the indium gallium phosphide InGaP2 [P3m1] was studied in DFT (LDA), where its mean atomic volume equals 22.2 A^3/atom.

Within rVV10, Si3GeS4 [Cm] is found to have a ρ_calc of 2.578 g/cc, a nearest-neighbor distance averaged over all atoms of 2.188 Å, a length of lattice vector a of 6.782 Å, a length of lattice vector b of 8.075 Å, a cell length c of 6.918 Å and a lattice angle β of the conventional cell of 104.2 degrees.

Within PET-OMat-S (machine-learned potential), intermetallic Mg2CdSc6Ga3 [Cmmm] is found to have a bulk modulus of 62 GPa.

Within r²SCAN+D3(BJ), the silver gallium tin oxide AgGaSnO4 [I-4] is found to have a mean atomic volume of 16.1 A^3/atom.

Within r²SCAN+rVV10, Ba2SrSiCl2 [Immm] is found to have a density of states within about 0.2 eV of the Fermi energy of 0.157 states/eV per atom.

MgGa2As2O7 [R32] was studied in DFT (r2SCAN), where its calculated E_gap equals 4.31 eV.

Within DFT (PBEsol), Cs4BeBi2 [R-3m] is found to have a hole conductivity effective mass (directional harmonic mean) of 1.114 m_e, a Hill-averaged shear modulus GH of 4.45 GPa, a Young's modulus (Voigt–Reuss–Hill average) of 11.73 GPa, an elastic stiffness constant C11 of 17.28 GPa and an elastic stiffness constant C12 of 8.24 GPa.

the tin zinc selenide SnZn4Se5 [Imm2] was studied in DD-RSH-CAM+SOC, where its calculated Eg^dir equals 1.954 eV.

Within PET-OMat-S (machine-learned potential), CuAl2-type Zr2Ni (uniaxial ε_[110] = +2.25%, ε⊥ = 0) (remark: without LO-TO splitting) is found to have a highest optical phonon frequency at Γ of 200 cm^-1.

intermetallic AgYPd2 [P4/mmm] was studied in hybrid DFT (HSE06), where its minimum optical phonon frequency ω_min at the Γ point (imaginary modes negative) equals 104.6 cm^-1.

intermetallic Ba2AgCuBi2 [P-6m2] was studied in DFT (PBEsol), where its density of states within about 0.2 eV of the Fermi energy equals 0.086 states/eV per atom, its Hill-averaged shear modulus GH equals 25.76 GPa, its Young's modulus (Voigt–Reuss–Hill average) equals 64.04 GPa, its elastic stiffness constant C11 equals 93.75 GPa, its elastic stiffness constant C12 equals 36.19 GPa and its elastic stiffness constant C13 equals 21.99 GPa.

Within hybrid DFT (HSE06), Sr2SnO3Se [Ama2] is found to have a calculated Eg^dir of 3.233 eV.